Simulation summary

Sr2NiIrO6 (space group I4/m) by DFT-r2SCAN -> density 7.18 g/cm³, energy above competing phases -33 meV/atom, cohesive energy 5.16 eV/atom